Crystal & Space group & Method & Result \\
\hline
triclinic C$_{13}$H$_{13}$NO$_{4}$ & P$\bar{1}$ & HSE06 & calculated band gap E$_{g}$ 3.26 eV \\
Sc2Zr2CBi2 & I4/mmm & r2SCAN & elastic stiffness C11 164 GPa; elastic stiffness C12 46.0 GPa; elastic stiffness C13 38.4 GPa; elastic stiffness C33 164 GPa; elastic stiffness C44 21.6 GPa; elastic stiffness C66 21.3 GPa \\
SrAm2(PO4)2 & R-3m & r2SCAN & electron eff. mass (ab plane) 0.37 m_e; electron effective mass along the c axis 0.48 m_e \\
tetragonal SrNiIn$_{5}$ & P4/mmm & r2SCAN & Ni quadrupolar coupling magnitude 4.16 MHz; highest ν$_{NQR}$(Ni) 2.08 MHz \\
monoclinic Li$_{6}$Zr$_{2}$O$_{7}$ & C2/c & r2SCAN & per-atom electron population of the occupied Zr(4d) states 1.9; VBM-referenced center of mass of the occupied Zr 4d partial DOS -2.84 eV; per-atom electron population of the occupied O(2p) states 5.2; VBM-referenced center of mass of the occupied O 2p partial DOS -1.67 eV \\
tetragonal Ba$_{2}$Ca$_{2}$Sb$_{2}$S & I4/mmm & r²SCAN+SOC & spin-splitting energy ΔE (VB) 0.00 meV; spin-splitting coefficient α$_{VB}$ 0.00 eV Å; conduction-band spin splitting 0.00 meV; conduction-band spin-splitting constant α 0.00 eV Å \\
monoclinic InGaS$_{3}$ & C2/m & r²SCAN+rVV10 & cell volume per atom 23.1 A^3/atom \\
KNpF4 & Cmmm & HSE06 & calculated direct gap E$_{g}$^dir 3.52 eV \\
tetragonal ScHf$_{2}$Pt$_{2}$ & P4/mbm & r2SCAN & mean imaginary dielectric constant ε₂ due to interband transitions at wavelengths of 800 to 2500 nm 42 \\
triclinic KMnFe$_{2}$Br$_{8}$ & P1 & r²SCAN+U+rVV10 & net magnetization 0.12 T \\
orthorhombic K$_{2}$Li$_{4}$BiSb & Pmm2 & r²SCAN+rVV10 shifted to the HSE06 gap & n$_{a}$(589 nm) 3.03; refractive index n along [010] at λ = 589 nm 3.13; refractive index along the c axis at 589 nm 3.45 \\
tetragonal ordered Ba$_{0.2}$Ca$_{0.8}$Zn & P4/mmm & r2SCAN & 400–700 nm absorption cross section per volume of a sphere in water in the small-particle limit 33 μm²/μm³; 700–1350 nm absorption cross section per volume of a sphere in water in the small-particle limit 6.3 μm²/μm³ \\
BaCa2RhIn & P4/mmm & r2SCAN & Ba 5d PDOS at E$_{F}$ (states/eV/Ba atom) 0.75; Ca 3d PDOS at E$_{F}$ (states/eV/Ca atom) 0.18; Rh 4d PDOS at E$_{F}$ (states/eV/Rh atom) 0.32; In 5s PDOS at E$_{F}$ (states/eV/In atom) 0.013; In 5p PDOS at E$_{F}$ (states/eV/In atom) 0.56 \\
Y(CO3)F & P-62m & r2SCAN & average Bader volume of Y 12.0 Å³; average Bader volume of C 2.8 Å³; average Bader volume of O 12.8 Å³; average Bader volume of F 11.7 Å³ \\
orthorhombic Ca$_{3}$Ga$_{9}$Ge$_{2}$ & Immm & r2SCAN & per-atom electron population of the occupied Ga(4s) states 1.2; band center ε_4s − E$_{F}$ of occupied Ga states -6.36 eV; per-atom electron population of the occupied Ga(4p) states 2.2; band center ε_4p − E$_{F}$ of occupied Ga states -3.66 eV; per-atom electron population of the occupied Ge(4s) states 1.5; band center ε_4s − E$_{F}$ of occupied Ge states -7.99 eV \\
YZrMn4Ge4 & P4/mmm & r2SCAN & Y 4d PDOS at E$_{F}$ (states/eV/Y atom) 1.14; Zr 4d PDOS at E$_{F}$ (states/eV/Zr atom) 0.40; Mn 3d PDOS at E$_{F}$ (states/eV/Mn atom) 0.59; Ge 4s PDOS at E$_{F}$ (states/eV/Ge atom) 0.020; Ge 4p PDOS at E$_{F}$ (states/eV/Ge atom) 0.13 \\